DFT results

According to transition-state theory on optB88-vdW//r²SCAN+rVV10, the reaction [C2H2N3]* + Ru(EtCp)2 → EtCp* + [C2H2N3]Ru(EtCp) (Ru(EtCp)2 = bis(ethylcyclopentadienyl)ruthenium) at a full inhibitor layer of 1,2,4-triazole (bound by triazole + NH2* → C2H2N3* + NH3; 3.4 per nm²) on amorphous Si3N4 with 4.3 NH2 and 4.3 NH per 100 Å² of surface (1.16 nm² surface unit cell, gas-phase pressure of 10 Pa) (remark: not checked against measurements; from a constrained structure, not a true saddle; its edge-sharing tetrahedra may be unusually reactive; one patch of a glass that a learned potential made; the final products' energy is unknown; the slab has a lower form; with estimated vibrations) has a log10 of the net turnover frequency in s⁻¹ at 150 °C, neglecting competing reactions of -45.1, a log10 of the net turnover frequency in s⁻¹ at 250 °C, neglecting competing reactions of -36.8 and a log10 of the net turnover frequency in s⁻¹ at 350 °C, neglecting competing reactions of -31.1.

At the ωB97M-V//ωB97X-D3(BJ) level, gaseous InCl(OH) (name: chloro(hydroxo)indium) shows an In 5s weight in the excess-electron MO of the relaxed anion of 48 %, an In 5p weight in the excess-electron MO of the relaxed anion of 17 %, an O 2p weight in the excess-electron MO of the relaxed anion of 15 %, a Cl 3p weight in the excess-electron MO of the relaxed anion of 14 %, a fraction of the excess-electron orbital not spanned by the occupied free-atom shells at the anion equilibrium geometry of 4 % and a √⟨r²⟩ of the excess-electron orbital at the anion's equilibrium structure of 2.1 Å.

According to PBE0-D3(BJ), the gas-phase reaction BiI → Bi + I (remark: spin-orbit coupling is treated only roughly) has a Bi-I bond length to the leaving ligand in the reactant of 2.767 Å, a sum of Wiberg-Mayer bond orders to the leaving ligand of 1.15, a relaxed force constant of the dissociating bond of 149 N/m, a total Bader charge of the departing ligand in the reactant complex of -0.36 e and an electronic bond dissociation energy without fragment relaxation of 234 kJ mol⁻¹.

According to optB88-vdW//rev-vdW-DF2, the reaction Rh(C2H4)2(acac)* + O* → Rh(CH3C(O)CHC(CH2)O)(C2H4)2* + OH* on Rh(211) (acac: acetylacetonate) (remark: the same calculation in rev-vdW-DF2 missed its lab check) has an activation barrier from reactants adsorbed at infinite separation of 0.94 eV.

At the one-shot HSE06 on r²SCAN+rVV10 orbitals and geometries level, a freestanding (100)-oriented antipolar Pbca ZrO2 thin film with a thickness of 6 cation layers (Miller indices referred to a 10.1 × 5.3 × 5.1 Å cell, under +1.5% biaxial strain, clean surfaces) (remark: not checked against measurements) shows a γ_surf (mean of both faces, relative to the equally strained crystal) of 1.66 J m⁻², an energy above the unstrained bulk P21/c phase of 554.7 meV per cation and a parent-crystal energy at the film's strain, referenced to the bulk monoclinic P21/c phase at zero strain of 79.2 meV per cation.

According to r2SCAN, Si-doped monoclinic Hf0.5Zr0.5O2 (P21/c) with 6.25% of cation sites doped and uncompensated O vacancies on 3.12% of O sites (stress-free, Hf15Zr15Si2O62 SQS supercell, one configuration) (remark: not checked against measurements) has an average clamped static dielectric constant of 19.5, a ⟨ε_∞⟩ of 4.96, a smallest principal component of the clamped static dielectric tensor of 16.5, an intermediate principal low-frequency dielectric constant at constant strain, ionic plus electronic of 20.1 and a largest principal static dielectric constant at fixed strain of 22.0.

At the r²SCAN+rVV10//rev-vdW-DF2 level, the dissociation of adsorbed HCHO into adsorbed HCO and H on the Al/Rh-terminated RhAl(110) surface (remark: the same calculation in rev-vdW-DF2 missed its lab check) shows an E_a from the adsorbed reactant of 0.45 eV and a transition-state energy relative to the gas-phase reactant of -0.96 eV.

At the ωB97M-V/SMD//B3LYP-D4 level, the first intermediate in the aqueous cleavage of the Ti-O bond of Ti(OH)3-OSi(OH)3 (a cluster model of a silicate of Ti) by H3PO4 (3 further explicit waters, etchant at 1 mol/L, a path on which the metal first binds the new group; at this point: with the bond whole and a new group other than water on the metal) shows a Ti-O WBO (bond to leaving group) of 0.98, an IAO charge on the central Ti atom of 1.53 e and an intrinsic atomic orbital (IAO) charge of the departing oxygen of -0.85 e.

At the PBE0-D3(BJ)//ωB97X-D3(BJ) level, the gas-phase reaction HfCp2Cl2 + SiH3NHSiH3 → Hf(N(SiH3)2)Cp2Cl + HCl (second reactant: a molecular model of an imide bridge; surface modeled: silicon nitride) (remark: not checked against measurements) shows a 298 K reaction enthalpy of 82.1 kJ mol⁻¹.

According to CCSD(T)//PBE0-D3(BJ), the gas-phase reaction NiCl2(py) → NiCl2 + pyridine (py: pyridine) (remark: the program warned about an electronic state) has a ΔH_diss(298 K) of the bond of 157.2 kJ mol⁻¹.

At the r2SCAN level, an O atom (bonded to 1 In and 3 Zn; 2.98 Å from the defect) at interstitial H (charge -1; as a hydroxyl; nearest metals Zn at 2.4 Å, Zn at 2.5 Å, In at 2.5 Å, Zn at 2.5 Å and In at 2.9 Å) in amorphous In-Ga-Zn oxide (In:Ga:Zn = 5:1:6) (remark: such values missed their lab check; a learned potential made the glass; metals trap two of the electrons, and in HSE06 such forms are almost never as stable as charge +1; includes a lasting rearrangement of the glass) shows a NQCC C_Q for ¹⁷O of 2.17 MHz and a η (EFG) of 0.82.

According to ωB97M-V//ωB97X-D3(BJ), the gas-phase dissociation SnCl4(OMe2)⁻ (in loosely held pieces) → SnCl3(OMe2) + Cl⁻ (remark: not checked against measurements) has a D(0 K) of 2.17 eV.

According to r2SCAN, Ru interstitial in a-Ta2O5 (defect charge +3, ensemble average over cells) (remark: a learned potential made the glass) has a Ru Bader charge, transition-state configuration of migration of 1.50 e, a transition-state total magnetic moment for migration of 1 μ_B, a d_NN(Ru) at the migration transition state of 1.89 Å and an E_strain(TS) of the amorphous host, migration of 4.77 eV.

At the ωB97M-V//ωB97X-D3(BJ) level, the exit-channel complex of the gas-phase GaF3 + AlCl3 → GaClF2 + AlCl2F ligand exchange (singlet spin state) (remark: not checked against measurements) shows an enthalpy relative to the separated reactants at 298 K of -240.6 kJ mol⁻¹.

At the r2SCAN level, LiAuSn (P63/mmc, hexagonal) (r2SCAN lattice parameters and atomic positions) shows a v_F (Fermi-surface average) of 11.4 ×10⁵ m/s.

According to r²SCAN with HSE06 band edges, Hf substituting for B in cubic boron monoarsenide (F-43m, cubic) (best-case growth conditions for incorporation, μ_Hf = -2.72 eV and μ_B = -0.24 eV with the elemental standard states as zero) (remark: the defect may not keep this charge in a larger cell; not checked against measurements) has an E_form at the VBM (q = +2) of 6.07 eV.